DFT results

Within PET-OMat-S (machine-learned potential), Ga₄Al₃N₄As₃ (space group Imm2, no. 44) is found to have an elastic-constant Debye temperature T_D of 438.9 K.
Within r2SCAN+D3(BJ), CN6O (space group Pnma) (at 2 GPa) is found to have a distance from oxygen to the furthest atom in its first coordination sphere of 1.216 angstrom and a change in cell volume of -9.904 %.
NiCoAl₄ intermetallic (space group P3m1, no. 156) was studied in r²SCAN, where its mean atomic volume equals 13 Å^3/atom.
Within PET-OMAD-S (machine-learned potential), Ir2CuAl4 (space group R-3m) (+1.5% biaxial strain in the (0001) plane, other dimensions held) is found to have an E_strain of 7.757 meV/atom and an average in-plane stress (tensile positive) of 5.558 GPa.